DFT results

Calculations on the In4AlPAs4(100) surface [I-4m2] (8.4 Å thin film) with LDA yield a conduction band minimum below the vacuum level of 4.28 eV. Calculations on the GaAl4As5(100) surface [I-4m2] (4.0 Å thin film) with r²SCAN+D4 yield a conduction band minimum below the vacuum level of 3.63 eV. Calculations on the Rb2TiCl4Br2(101) surface [I4/mmm] (11.7 Å thin film) with HSE06 yield a conduction band minimum below the vacuum level of 4.03 eV. Calculations on the (010) surface of GaAl2As3 [Cmc21] (10.4 Å film) with HLE17 yield a conduction band minimum below the vacuum level of 4.54 eV. Calculations on a neutral Zr vacancy in a sheet of Zr3TiS8 (36-atom cell) with r²SCAN+D3(BJ)-ATM yield a conduction band minimum below the vacuum level of 5.45 eV. With HSE06, we obtain for the SrNi2ZnF8(010) surface [Cmmm] (10.5 Å thin film) a conduction band minimum below the vacuum level of 2.79 eV. With LDA, we obtain for a two-dimensional (2D) nanosheet of TaWReS6 [Cm] (3-layer) (remark: doubtful) a conduction band minimum below the vacuum level of 4.69 eV. With r²SCAN+rVV10, we obtain for the Cd2SnO4(010) surface [C2/m] (8.2 Å thin film) a conduction band minimum below the vacuum level of 4.85 eV. Calculations on the arsenopyrite-type RhP2(100) surface (15.8 Å thin film) with HISS yield a conduction band minimum below the vacuum level of 5.33 eV. With r2SCAN, we obtain for the CdSn4Se5(110) surface [I4/m] (13.2 Å thin film) a conduction band minimum below the vacuum level of 3.76 eV. With PBEsol, we obtain for the BaMoO4(100) surface [P2_1/m] (13.8 Å thin film) a conduction band minimum below the vacuum level of 2.09 eV. With AM05, we obtain for the (110) surface of Cs2AgFeCl6 [Fm-3m] (14.3 Å film) (remark: not the ground state) a conduction band minimum below the vacuum level of 5.43 eV. Calculations on the In5Cl3I2(010) surface [C2/m] (9.5 Å thin film) with PBEsol yield a conduction band minimum below the vacuum level of 3.38 eV. With HISS, we obtain for the RbSb2(110) surface [C2/m] (8.0 Å thin film) a conduction band minimum below the vacuum level of 2.43 eV. Calculations on the (010) surface of Ba2GeNAs [P21/m] (6.3 Å film) with r2SCAN yield a conduction band minimum below the vacuum level of 2.47 eV. Calculations on the SrAu2SnSe4(010) surface [I222] (7.9 Å thin film) with SOGGA yield a conduction band minimum below the vacuum level of 4.26 eV. With optB88-vdW, we obtain for the Sr2ZnPAs(110) surface [Cmc2_1] (12.2 Å thin film) a conduction band minimum below the vacuum level of 2.32 eV. Calculations on the HgPb2Br4(001) surface [C2/m] (21.7 Å thin film) with PBEsol+D3 yield a conduction band minimum below the vacuum level of 4.65 eV. With PBEsol, we obtain for the MgY2F8(110) surface [C2/m] (11.0 Å thin film) a conduction band minimum below the vacuum level of 1.29 eV. Calculations on the half-Heusler ScNiSb(110) surface [F-43m] (12.8 Å thin film) with PBEsol yield a conduction band minimum below the vacuum level of 3.79 eV. Calculations on the GaPbIO6(11-20) surface [P312] (7.8 Å thin film) with BLYP yield a conduction band minimum below the vacuum level of 4.59 eV. With r²SCAN+D3(BJ), we obtain for a two-dimensional (2D) nanosheet of AsSeCl [C2/m] (2-layer) a conduction band minimum below the vacuum level of 4.93 eV. Calculations on the Ca2NF(001) surface [Fd-3m] (12.3 Å thin film) with PBEsol yield a conduction band minimum below the vacuum level of 1.51 eV. Calculations on the CaO2(100) surface [Pna2_1] (14.0 Å thin film) with r2SCAN yield a conduction band minimum below the vacuum level of 1.19 eV.